Computed values

DD-PBE0 + transition-state theory with r²SCAN prefactors run on interstitial hydrogen in amorphous indium zinc oxide (In:Zn = 2:1), mean over sites (remark: a learned potential made the glass; not checked against measurements; in r2SCAN it would probably ionise first at some sites; a larger cell would probably lower r2SCAN's barrier at some sites) finished: log10 rate constant (s⁻¹) at 100 °C for M–H → M′–H transfer over the lowest barrier, q = -1 = 0.1, log10 rate constant (s⁻¹) at 250 °C for M–H → M′–H transfer over the lowest barrier, q = -1 = 3.9, log10 rate constant (s⁻¹) at 400 °C for M–H → M′–H transfer over the lowest barrier, q = -1 = 5.9
HISS run on nitrogen substituting for oxygen in amorphous indium gallium zinc oxide (In:Ga:Zn = 3:1:2), at an O site originally bonded to In at 2.08 Å, In at 2.09 Å, In at 2.12 Å (remark: a learned potential made the glass; not checked against measurements, and a related check on crystals missed; a single hole may be bound too weakly; one site in one model) finished: U_eff = 1.22 eV
binary-encounter-Bethe (BEB) theory on Hartree-Fock orbitals with an ωB97M-V threshold run on gaseous (SiF3)2O, name: hexafluorodisiloxane (remark: not checked against measurements) finished: k_ion (Maxwellian electrons, kBT = 2 eV) = 9e-18 m³/s, k_ion (Maxwellian electrons, kBT = 3 eV) = 2e-16 m³/s, k_ion (Maxwellian electrons, kBT = 5 eV) = 3.2e-15 m³/s, k_ion (Maxwellian electrons, kBT = 10 eV) = 3.3e-14 m³/s
DFT (r2SCAN) run on amorphous In-Ga oxide (In:Ga = 3:1), O atom (bonded to 4 In; 3.79 Å from the defect) at an O vacancy holding one H (charge +1; as H on metal; the missing O was bonded to 4 In; nearest metals In at 2.0 Å, In at 2.4 Å, In at 2.5 Å, In at 2.6 Å and In at 3.2 Å) (remark: such values missed their lab check; a learned potential made the glass) finished: ¹⁷O quadrupole coupling constant (C_Q) = -1.97 MHz, quadrupolar asymmetry parameter ηQ = 0.85
hybrid DFT (HSE06) run on wurtzite beryllium oxide (P63mc), substitutional lithium impurity at the beryllium site, in its lowest form at each charge (remark: not checked against measurements) finished: lowest principal elastic dipole moment at charge -1 and EF = Ev (positive sign: defect expands the lattice) = 2.5 eV, elastic dipole tensor, middle principal component, q = -1, EF at VBM, positive if the defect expands the lattice = 9.8 eV, P_max(q = -1, EF = E_VBM), largest eigenvalue of the elastic dipole tensor (positive = expansion) = 9.8 eV
CCSD(T)//ωB97X-D3(BJ) run on reaction SiClBr3(g) + e⁻ → SiBr3⁻(g) + Cl(g) (remark: not checked against measurements) finished: thermodynamic threshold energy at 0 K = 1.37 eV
DFT (r2SCAN) run on amorphous indium gallium zinc oxide with an atomic ratio of In:Ga:Zn = 1:1:2, O atom (bonded to 1 Ga and 2 Zn; 3.94 Å from the defect) at an O vacancy holding one H (charge -1; as H on metal; the missing O was bonded to 1 In, 1 Ga and 2 Zn; nearest metals Zn at 2.1 Å, In at 2.3 Å, Zn at 2.3 Å, Ga at 2.5 Å and Ga at 3.4 Å) (remark: not checked against measurements; a learned potential made the glass; metals trap two of the electrons, and in HSE06 such forms are almost never as stable as charge +1; includes a lasting rearrangement of the glass; without the cell's charged background, about 0.2 eV higher per unit of positive charge; with the core hole its sign may differ) finished: initial-state O 1s binding energy relative to the average for oxygen in the defect-free film = -0.60 eV, defect-induced initial-state shift in the O 1s binding energy of the same atom = -0.18 eV
transition-state theory on HSE06-D3(BJ)//r²SCAN+rVV10 with a ωB97M-V cluster correction run on Si(100)-(2×1), with one Cl on each dimer atom, etch step (*Ge)(*Si)(*SiCl)SiCl + HCl(g) → (*Ge)(*SiCl)SiCl2 + *SiH (HCl breaking the Si-Si back bond; Ge in place of one of the site's Si neighbours), 1.18 nm² cell (remark: r2SCAN+rVV10 missed its lab check on barriers; a higher saddle may lie on the way) finished: log10 of the rate of passage through the TS in s⁻¹ per free site from the gas-phase reactant at 1 Torr and 25 °C = -25.3, log10 of the rate of passage through the TS in s⁻¹ per free site from the gas-phase reactant at 1 Torr and 250 °C = -13.2, log10 of the rate of passage through the TS in s⁻¹ per free site from the gas-phase reactant at 1 Torr and 600 °C = -6.7, base-10 logarithm of the first-order rate constant in s⁻¹ for reaction of the adsorbed reactant at 25 °C = -19.5, base-10 logarithm of the first-order rate constant in s⁻¹ for reaction of the adsorbed reactant at 250 °C = -6.6
transition-state theory on r²SCAN+rVV10 run on a-TiO2 with an OH site density of 4.1 sites/nm², reaction O-H* + Ti(NMe2)4 → O-Ti(NMe2)3* + HNMe2 (Ti(NMe2)4 = tetrakis(dimethylamido)titanium) at a full inhibitor layer of aniline (bound by aniline + OH* → C6H6N* + H2O; 2.7 per nm²), less one molecule per cell,, 1.46 nm² cell, gas at 10 Pa (remark: not checked against measurements; one patch of a glass that a learned potential made; with estimated vibrations) finished: log10 of net reaction events per site per second at 150 °C, disregarding competing reactions = 3.9, log10 of net reaction events per site per second at 250 °C, disregarding competing reactions = 3.3, log10 of net reaction events per site per second at 350 °C, disregarding competing reactions = 2.2
r²SCAN+rVV10//rev-vdW-DF2 run on NH2NH adsorbed on Br-precovered Mo(110) with 3.6 Br atoms per nm², 1.12 nm² cell (remark: the same calculation in rev-vdW-DF2 missed its lab check on clean surfaces) finished: E_form using NH3 gas and H2 gas as references = -0.13 eV, coverage-induced change in adsorption energy from the clean surface (positive if weaker) = 0.22 eV
r²SCAN+rVV10 run on N DB with three Ga back bonds near the SiO2/(1-100) GaN interface, 0.7 Å into the GaN from interface 2, total charge 0, reaction: N• + H2 → N-H + H (remark: one path at one site in one model; not checked against measurements) finished: ETS − EIS = 0.18 eV, reverse barrier = 0.53 eV, ΔE_rxn = -0.35 eV
DFT (r2SCAN) run on interfacial Ge dangling bond (Si₂Ge back-bonds) at SiO2 on unstrained Si0.75Ge0.25(001), 1.4 Å into the Si0.75Ge0.25 from interface 1 (remark: one site in one model; the same calculation in HSE06 failed its lab check on Si and SiC) finished: Hubbard U of the defect level, U_eff, with q = 0 as the middle charge state = 0.65 eV